crystal; space group; system; method; remark; result
reaction W(PF₃)(g) + e⁻ → W⁺(g) + PF₃⁻(g) + e⁻; -; -; B2GP-PLYP-D3(BJ)//ωB97X-D3(BJ); "not checked against measurements; a ground state's spin is unsure"; thermochemical threshold at 0 K 9.02 eV
gas-phase reaction RhCp(CO)(PEt3) → RhCp(CO) + PEt3; -; -; a collision-limit estimate on r2SCAN-D4//PBE0-D3(BJ); "not checked against measurements; the program warned about an electronic state; a ground state's spin is unsure"; "upper bound on log10(k∞/s⁻¹) at 200 °C -9.8; upper bound on log10(k∞/s⁻¹) at 300 °C -4.6; upper bound on log10(k∞/s⁻¹) at 400 °C -0.9"
vapor-phase conversion of RhF₆ and SiH₂Cl₂ into RhClF₅ and SiH₂ClF by exchange of ligands; -; -; PW6B95-D3(BJ)//ωB97X-D3(BJ); not checked against measurements; ΔrH(298 K) -91.1 kJ mol⁻¹
tetragonal tungsten silicide (W₅Si₃); I4/mcm; Si antisite on the W site, Wyckoff position 16k, occupied by W; LAK + defect scattering theory; "not checked against measurements; spin-orbit coupling would change it"; direction-averaged residual resistivity per atomic percent in the dilute limit 45.2 μΩ cm per at.%
m-HfO₂; -; O-site Br, 3-fold Hf-coordinated O site, mean distance 2.08 Å, total magnetic moment 0 μB for q = +5 and 1 μB for q = +4; HSE06 hybrid DFT; "it has rearranged away from the named sites; one charge is never the lowest (negative U); an unsure charge correction"; "mass-weighted displacement ΔQ between charge states +5 and +4 3.38 amu^½ Å; largest atomic displacement between the +5 and +4 charge states 0.44 Å"
pristine TiN (100) facet; -; "surface Ti atom (bonded to H and 5 N; 0.1 Å below the adsorbate-free surface's top heavy atom; one of 2 alike) beside intact adsorbed trisilylamine, at a coverage of 0.86/nm²"; r2SCAN on r2SCAN+rVV10 geometries; at best metastable, as a reacted form is lower; "net Bader charge of the titanium atom in the ground state 1.83 e; Bader charge of Ti with the core hole (hole charge included) 1.45 e"
mono-H-terminated Si(111), one H per top-layer Si; -; etch step (*Si)SiH(OH)2 + H2O(g) → *SiH + SiH(OH)3(g) (H2O breaking the last Si-Si back bond), A = 1.15 nm² per surface cell; transition-state theory on HSE06-D3(BJ)//r2SCAN+rVV10; r2SCAN+rVV10 missed its lab check on barriers; "log10 of the reaction rate per free site (s⁻¹) from the gas at 1 Torr and 25 °C -13.7; log10 of the reaction rate per free site (s⁻¹) from the gas at 1 Torr and 250 °C -7.0; log10 of the reaction rate per free site (s⁻¹) from the gas at 1 Torr and 600 °C -3.3; log10 of the rate constant (s⁻¹) from the adsorbed state at 25 °C -9.3; log10 of the rate constant (s⁻¹) from the adsorbed state at 250 °C -0.1; log10 of the rate constant (s⁻¹) from the adsorbed state at 600 °C 4.8"
cubic Ir; Fm3̄m; isolated [111] nanowire with a diameter of 0.57 nm, made, periodic cell of 12 atoms, current parallel to the wire, at 300 K; RPBE on rescaled r2SCAN geometries; "not checked against measurements; functionals differ widely on its moments; very sensitive to the Fermi level"; "ballistic conductance at E − EF = -0.2 eV 2.20 G₀; ballistic conductance at E − EF = -0.1 eV 1.51 G₀; ballistic conductance at E − EF = +0.1 eV 3.04 G₀; ballistic conductance at E − EF = +0.2 eV 3.88 G₀"